Computed values

Calculations on LiHg₂InSe₂S₂ (space group P4̄) (biaxially strained by +2% in the (001) plane) with PET-OMAD-S (machine-learned potential) yield an atomic volume of 25.6 Å3/atom.